amorphous In-Ga-Zn oxide (In:Ga:Zn = 1:2:1), In atom (neighbours O at 2.09, 2.14, 2.14 and 2.14 Å; nearest metal Ga at 3.13 Å; 1.73 Å from the defect) with the most spin in its sphere at an O vacancy with one H 3.7 Å away (charge 0; as H on metal; the missing O was bonded to 1 In and 2 Ga; the metals nearest to the vacant site are In at 1.7 Å, Ga at 1.8 Å, In at 2.7 Å, Ga at 2.8 Å and Ga at 3.2 Å); HSE06 on r2SCAN geometries (remark: a learned potential made the glass; it may ionize in a larger cell; this form is never the stable one in HSE06); s-orbital spin population in the atom's PAW sphere 0.085 electrons; atomic p spin population (PAW sphere) 0.054 electrons; on-site d spin population (PAW sphere) 0.010 electrons
Sb-doped 2H-MoS<sub>2</sub> (P63/mmc, 6.25% of S sites substituted, 2.3×10²¹ cm⁻³), layered bulk, neutral dopants in a periodic supercell, undoped r2SCAN+rVV10 lattice parameters, without SOC; r2SCAN on r2SCAN+rVV10 geometries (remark: not checked against measurements); calculated host E<sub>g</sub> without dopants 1.030 eV
cubic BN, Co-on-B substitution, charge 0, spin 1, about Cs symmetry, nucleus: Co with 4 N at 1.77 to 1.79 Å, part of the defect and with the most spin; DD-PBE0 on HSE06 geometries; local spin population from Voronoi analysis 1.611 electrons
ZrN (space group Fm-3m), bound He–vacancy pair, with the vacancy on the N site,, He coordination: 3 Zr + 3 N; RPBE on rescaled r2SCAN geometries (remark: not checked against measurements); ZPE-uncorrected E<sub>bind</sub>(He_i–vacancy) with attraction taken as positive 0.81 eV; He–vacancy binding energy (relative to interstitial He, positive for attraction, with r2SCAN ZPE correction) 0.84 eV
the reaction Ru(C6H6)(chd)* → Ru(chd)* + C6H6* on Al/Ru-terminated RuAl(110), chd: 1,3-cyclohexadiene; harmonic transition-state theory on optB88-vdW//rev-vdW-DF2 (remark: the same calculation in rev-vdW-DF2 missed its lab check on barriers; the path may rise further; only an estimate, as no saddle converged); base-10 logarithm of the forward reaction rate constant in s⁻¹ at 200 °C -2.1; base-10 logarithm of the forward reaction rate constant in s⁻¹ at 300 °C 0.3; base-10 logarithm of the forward reaction rate constant in s⁻¹ at 400 °C 2.0; log10 k<sub>b</sub> (s⁻¹ per site, unit coverages) at 300 °C -17.4; log10 of the fraction of gas-phase collisions with the surface that lead to reaction at 300 °C -7.8
single oxygen vacancy with an added NH unit near the amorphous SiO<sub>2</sub>/amorphous InGaZnO<sub>4</sub> heterointerface, 1.3 Å from interface 1 on the amorphous InGaZnO<sub>4</sub> side; HSE (remark: one site in one model; the passivant doesn't stay bonded at the defect; the defect moves or rebonds away from this site); total spin moment in charge state +5 1 μB; Hirshfeld spin on the main spin-bearing atom, N, q = +5 0.55 μB
diamond cubic Si (space group Fd-3m), S on Si's site, charge +1, spin 1/2, about Td symmetry; r2SCAN on HSE06 geometries; summed spin population Σρ(S) 0.04 electrons; summed spin population Σρ(Si) 0.96 electrons
the aqueous equilibrium [Y(C4H5O6)(H2O)6]²⁺ ⇌ [Y(C4H4O6)(H2O)5]⁺ + H2O + H⁺, ligand, in any protonation state: L-tartrate; r2SCAN-D4/SMD//B3LYP-D4 with no outer waters and a literature proton hydration energy (remark: the same calculation in ωB97M-V/SMD missed its lab check; the method's mean absolute error on like measurements is 4.0 log units); acid dissociation exponent at 25 °C 0.4
amorphous 2:1:2 indium-gallium-zinc oxide, Zn atom (bonded to 4 O at 1.96 to 2.10 Å), quenched, defect-free, sample ID 5; r²SCAN (remark: such values missed their lab check; a learned potential made the glass); ⁶⁷Zn quadrupolar coupling constant C_Q -20.4 MHz; electric-field-gradient (EFG) asymmetry η 0.73
clean m-ZrO<sub>2</sub>(-111), Zr atom (bonded to 3 N, H and 5 C, and to O of the surface) of intact adsorbed ZrCp(NMe2)3, surface concentration Γ = 0.75 nm⁻²; PBEsol ΔSCF on r2SCAN+rVV10 geometries (remark: its lab check passed, but had no case like this; less sure for a transition metal in a compound); Zr 3d5/2 chemical shift referenced to the substrate's own Zr 3d5/2 line 0.11 eV
aqueous-phase scission of the silicon–germanium bond in SiF<sub>3</sub>-Ge(SiH<sub>3</sub>)<sub>3</sub> (a molecular model for SiGe) by the OH⁻ ion, 1 M etchant, 3 more waters treated explicitly, associative channel; PBE0-D3(BJ)/SMD//B3LYP-D4 (remark: this method missed its lab check); ΔG of the product complex vs. separated reactants (25 °C) -131.3 kJ/mol
amorphous gallium zinc oxide with an atomic Ga:Zn ratio of 5:1, O atom (bonded to 3 Ga; 2.61 Å from the defect) (the lower in shift of 2 such) at an O vacancy holding two H (charge +2; as one H on metal and a hydroxyl; the missing O was bonded to 3 Ga; nearest metals Ga at 1.9 Å, Ga at 2.0 Å, Ga at 2.1 Å, Zn at 3.0 Å and Ga at 3.1 Å); r²SCAN (remark: not checked against measurements; a learned potential made the glass; without the cell's charged background, about 0.2 eV higher per unit of positive charge; with the core hole its sign may differ); initial-state O 1s core-level shift (CLS) from the mean O binding energy in the defect-free film 0.21 eV; O 1s BE shift (initial state only, same atom, defective minus pristine) 0.70 eV
C-type Y<sub>2</sub>O<sub>3</sub>, Sb-on-Y substitution, charge +1, spin 1/2, on the Y site with 6 O at a mean 2.28 Å, about C3 symmetry, nucleus: Sb with 6 O at 2.12 to 2.22 Å, part of the defect and with the most spin; r2SCAN on HSE06 geometries (remark: this charge is never the stable one); C<sub>Q</sub>(¹²¹Sb) -31.5 MHz; local spin population from Voronoi analysis 0.269 electrons
α-cristobalite SiO<sub>2</sub>(101) surface with 4.9 single silanol groups/nm², reaction O-H* + TiCp(OMe)3 → O-Ti(C5H5)(OMe)2* + MeOH (first ligand exchange), periodic cell with a 1.63 nm² cross section; transition-state theory on rev-vdW-DF2//r2SCAN+rVV10 (remark: r2SCAN+rVV10 missed its lab check on barriers); log10(k/s⁻¹) from the adsorbed state at 100 °C 6.1; log10(k/s⁻¹) from the adsorbed state at 200 °C 7.2; log10(k/s⁻¹) from the adsorbed state at 300 °C 7.9; log10(k/s⁻¹) from the adsorbed state at 400 °C 8.4
aqueous-phase oxidation of SiH(GeH<sub>3</sub>)(OH)-GeH<sub>3</sub> at its Si-Ge bond by a peracetic acid/HF mixture (SiGe cluster model), stepwise oxidation, alternative to the lowest path found, 3 added explicit waters, 1 M preassembled etchant; PBE0-D3(BJ)/SMD//B3LYP-D4 (remark: this method missed its lab check; ωB97M-V's barriers for Ge and SiGe are far above those from measured etch rates); activation free energy at 25 °C (largest rise from the reactants or any earlier minimum) 74.6 kJ/mol
rhombohedral perovskite LaAlO<sub>3</sub>, Si-on-O substitution; r2SCAN with HSE06 band edges (remark: an unsure finite-size correction; a charge may not be stable); zero-phonon energy for hole capture at a centre of charge +3 3.20 eV; Franck-Condon shift d<sub>FC</sub> for capture of a hole by a center of charge +3 1.50 eV; average phonon energy for hole capture in charge state +3 42 meV; lower bound on the electron–phonon coupling strength (Huang–Rhys S) for hole capture at defect charge +3 35.8; classical nonradiative hole-trapping barrier (defect charge +3 before capture) 0.48 eV; emission linewidth at 300 K for hole capture by the +3 charge state 0.72 eV
amorphous Ga-Zn oxide (Ga:Zn = 2:1), Zn atom (bonded to 4 O; 3.65 Å from the defect) at interstitial H (charge -1; as a hydroxyl; nearest metals Ga at 2.4 Å, Zn at 2.4 Å, Zn at 2.5 Å, Ga at 3.0 Å and Ga at 3.4 Å); HSE06 on r2SCAN geometries (remark: such values missed their lab check; a learned potential made the glass; metals trap two of the electrons; includes a lasting rearrangement of the glass; the sign means little, as η is near 1); ⁶⁷Zn quadrupolar coupling constant C_Q -4.4 MHz
amorphous gallium zinc oxide with an atomic Ga:Zn ratio of 1:5, O atom (bonded to 1 Ga and 2 Zn; 2.93 Å from the defect) at interstitial H (charge -1; as a hydroxyl; nearest metals Zn at 2.4 Å, Zn at 2.5 Å, Zn at 2.5 Å, Zn at 2.8 Å and Zn at 3.1 Å); LAK on r2SCAN geometries (remark: such values missed their lab check; a learned potential made the glass; it may ionize in a larger cell; metals trap two of the electrons, and in HSE06 such forms are almost never as stable as charge +1; the sign means little, as η is near 1); oxygen-17 quadrupolar coupling C_Q -3.54 MHz
Ga vacancy near the GaN(1-100)/SiO<sub>2</sub> interface, in GaN, 4.3 Å from interface 2, bonded to 4 N atoms; HISS (remark: one site in one model; the same calculation in HSE06 missed its lab check); effective U for charge state -1 0.55 eV; effective U for charge state -2 0.55 eV
Ta4N3 (space group I4/mmm), Sn on Ta's site, vacancy-ordered rock-salt structure, the lowest of the inequivalent sites; RPBE on r2SCAN geometries (remark: not checked against measurements); dissolution energy of Sn with elemental bulk Sn and Ta as reference states 4.20 eV
reaction Hf(cyclo[C(CH2)CHCHCHCH])* → Hf* + cyclo[C(CH2)CHCHCHCH]* on Si-terminated HfSi(210) (axes b < c < a); harmonic transition-state theory on RPBE//rev-vdW-DF2; base-10 logarithm of the forward reaction rate constant in s⁻¹ at 200 °C -18.8; base-10 logarithm of the forward reaction rate constant in s⁻¹ at 300 °C -13.2; base-10 logarithm of the forward reaction rate constant in s⁻¹ at 400 °C -9.3; log10 k<sub>b</sub> (s⁻¹ per site, unit coverages) at 300 °C 5.3
β-Si<sub>3</sub>N<sub>4</sub>, complex formed by a Mg-on-Si substitution and a P-on-Si substitution, lowest-energy structure taken separately for each charge; HSE (remark: the supercell may bias an open shell's anisotropy; not checked against measurements); shift of the defect formation energy on -1.5% hydrostatic volume change, q = +1, Fermi level pinned at the valence band maximum 157 meV; shift of the defect formation energy on +1.5% hydrostatic volume change, q = +1, Fermi level pinned at the valence band maximum -161 meV; formation energy at -2% (001) biaxial strain relative to the unstrained crystal, charge state +1, Fermi level at the valence band maximum 290 meV; formation energy at +2% (001) biaxial strain relative to the unstrained crystal, charge state +1, Fermi level at the valence band maximum -385 meV; change in defect formation energy at -1% strain under uniaxial stress along [100] for charge state +1, most favorable orientation, Fermi level at the VBM 19 meV; change in defect formation energy at +1% strain under uniaxial stress along [100] for charge state +1, most favorable orientation, Fermi level at the VBM -75 meV
hydroxylated α-Al<sub>2</sub>O<sub>3</sub>(0001) slab carrying 15.3 bridging OH groups per square nanometre, reaction O-H* + O-Al(iBu)2* → (O)2Al(iBu)* + isobutane (later ligand exchange; following O-H* + Al(iBu)3 → O-Al(iBu)2* + isobutane; the grafted Al is bonded to one O and one OH of the surface), periodic cell with a 1.37 nm² cross section; rev-vdW-DF2//r2SCAN+rVV10 (remark: r2SCAN+rVV10 missed its lab check on barriers); activation energy E<sub>a</sub> 0.73 eV; E<sub>a</sub>,rev (from adsorbed products) 0.87 eV
amorphous 3:1:2 indium-gallium-zinc oxide, O atom (bonded to 3 In; 2.47 Å from the defect) at an O vacancy (charge 0; the missing O was bonded to 3 In and 1 Ga; nearest metals In at 1.5 Å, Ga at 1.8 Å, In at 2.3 Å, In at 2.4 Å and Zn at 3.0 Å); HSE06 on r2SCAN geometries (remark: such values missed their lab check; a learned potential made the glass; it may ionize in a larger cell); oxygen-17 quadrupolar coupling C_Q 4.19 MHz